According to HSE, HfZr4MoN6 in P3m1 has a density of electronic states g(E) within roughly 0.4 eV on either side of the Fermi level of 0.304 states/eV per atom.